Computed values

Zn3Al in Cmmm by PBEsol → avg. Fermi velocity v_F 13.68 10⁵ m/s, Drude ħω_p (rms average over x, y and z) 10.88 eV, orientation-averaged ρλ product 6.381 10⁻¹⁶ Ω m²